| Crystal | Space group | System | Functional | Result |
|---|---|---|---|---|
| Ca1 Cu2 Ge2 Sc1 | P3̄m1 | - | PBEsol | density of states N(E) averaged over approximately EF ± 0.2 eV 0.398 states/eV per atom; Hill shear modulus 52.46 GPa; aggregate Young's modulus Y (VRH) 129.0 GPa; C11 196.4 GPa; C12 49.37 GPa; C13 40.04 GPa |
| C1 Ga1 Zr3 | Pm3̄m | - | r2SCAN-L | density of states N(E) averaged over approximately EF ± 0.2 eV 0.468 states/eV per atom |
| Nb1 Sn1 Ti2 | Fm3̄m | - | HSE06 | density of states N(E) averaged over approximately EF ± 0.2 eV 0.631 states/eV per atom; mean Fermi speed 3.921 10⁵ m/s |
| Hf1 Se4 Ti1 | P2/m | at p = 4 GPa | rVV10 | density of states N(E) averaged over approximately EF ± 0.2 eV 0.246 states/eV per atom |
| Pt2 S2 Se4 Zr1 | P3m1 | +4.5% shear deformation between [112̄0] and [11̄00] | rev-vdW-DF2 | density of states N(E) averaged over approximately EF ± 0.2 eV 0.126 states/eV per atom |
| Nb2 Ta4 W3 | P3̄m1 | - | HSE06 | density of states N(E) averaged over approximately EF ± 0.2 eV 0.766 states/eV per atom |
| Sb1 Ta1 Ti1 | I4/mmm | +3.6% shear deformation between [001] and [110] | r2SCAN+SOC | density of states N(E) averaged over approximately EF ± 0.2 eV 0.553 states/eV per atom; strain-induced change in total energy 3.186 meV per atom; shear component of the stress tensor 1.464 GPa |
| Pt3 V1 Y2 | R3̄m | - | HSE06 | density of states N(E) averaged over approximately EF ± 0.2 eV 0.380 states/eV per atom; spin polarization near the Fermi level 37.05 %; maximum spin magnetic moment on a single atom 2.382 Bohr magnetons |
| AlB2-type MgB2 | P6/mmm | -3% uniaxial strain along [11-20] | LDA | density of states N(E) averaged over approximately EF ± 0.2 eV 0.225 states/eV per atom; mean Fermi speed 8.503 10⁵ m/s; applied uniaxial stress (σ > 0 for tension) -12.56 GPa |
| Al1 Cu1 Hf2 | Pmmm | - | HSE12 | density of states N(E) averaged over approximately EF ± 0.2 eV 0.464 states/eV per atom; mean Fermi speed 5.531 10⁵ m/s |
| MoSi2-type AlAu₂ | I4/mmm | - | PBEsol | density of states N(E) averaged over approximately EF ± 0.2 eV 0.238 states/eV per atom; mean Fermi speed 11.50 10⁵ m/s |
| Al1 Nb1 Ru2 | Fm3̄m | - | LDA | density of states N(E) averaged over approximately EF ± 0.2 eV 0.090 states/eV per atom |